r²SCAN run on PuBa2Cs3O6 in C2/m finished: formation energy = -2.47 eV per atom
r²SCAN run on Mg3RhGa in Cmcm finished: formation energy = -0.43 eV per atom
r2SCAN+U run on TiNiCa2O6 in R-3 finished: formation energy = -2.60 eV per atom
r²SCAN run on Ga4Ca3Sr2 in P21/c finished: formation energy = -0.45 eV per atom
r²SCAN run on Sr3InSn3 in C2/m finished: formation energy = -0.69 eV per atom
r2SCAN+rVV10 run on PtNiTe2 in P3m1 finished: formation energy = -0.20 eV per atom
r²SCAN run on RuNiNb in Amm2 finished: formation energy = -0.24 eV per atom
r2SCAN+U run on Tl3Ni2CoF9 in P-3m1 finished: formation energy = -2.19 eV per atom
r²SCAN run on NiCaGe2 in Immm finished: formation energy = -0.53 eV per atom
r2SCAN+rVV10 run on Tl5Ca3Cl12 in P-62m finished: formation energy = -1.89 eV per atom
r²SCAN run on In4Zn3 in P6/mmm finished: formation energy = 0.07 eV per atom
r²SCAN run on ZnFe22C6 in Fm-3m finished: formation energy = 0.10 eV per atom
r2SCAN+rVV10 run on C15H26O3S in P1 finished: formation energy = -0.24 eV per atom
r²SCAN run on Hf2AgGa3 in Cm finished: formation energy = -0.37 eV per atom
r²SCAN run on Ni2MnSc3 in P4/mmm finished: formation energy = -0.32 eV per atom
r²SCAN run on Ga5Cu3Y2 in Ibam finished: formation energy = -0.54 eV per atom
r2SCAN+U run on BiFeSe3O9 in P212121 finished: formation energy = -1.17 eV per atom
r2SCAN+rVV10 run on SnUTl2S4 in P2/m finished: formation energy = -0.97 eV per atom
r²SCAN run on ZnCu2Mg2 in Immm finished: formation energy = -0.11 eV per atom
r²SCAN run on CeCuNTe in P4/nmm finished: formation energy = -1.15 eV per atom
r²SCAN run on InLaCa in P3m1 finished: formation energy = -0.49 eV per atom
r2SCAN+rVV10 run on Rb2NdErTe4 in P2/m finished: formation energy = -1.65 eV per atom
r2SCAN+rVV10 run on Rb3TeS2 in P-62m finished: formation energy = -1.04 eV per atom
r²SCAN run on Ir12Fe3V in P4/mmm finished: formation energy = -0.20 eV per atom
r²SCAN run on Cu2SrBS4 in I-42m finished: formation energy = -0.91 eV per atom
r²SCAN run on Ga5CuCa in P4/mmm finished: formation energy = -0.22 eV per atom
r²SCAN run on Ga2Ni3Ba in P6/mmm finished: formation energy = -0.29 eV per atom
r²SCAN run on La2Pd3CuSn4 in P-4m2 finished: formation energy = -0.77 eV per atom
r2SCAN+rVV10 run on Y8Ge3PSe3 in R-3m finished: formation energy = -1.54 eV per atom
r2SCAN+rVV10 run on C8H8N2O2 in P-1 finished: formation energy = -0.06 eV per atom
r2SCAN+U run on V4MnMgO12 in C2 finished: formation energy = -2.36 eV per atom
r²SCAN run on TiPdSr2O6 in P21/c finished: formation energy = -2.54 eV per atom